First-principles data

Calculations on the point defect H_i^0 in R8 elemental silicon (32-atom cell, from the pure elements) with DFT-r2SCAN (remark: doubtful: it includes the strain energy of another functional's geometry) yield a formation energy of 0.91 eV.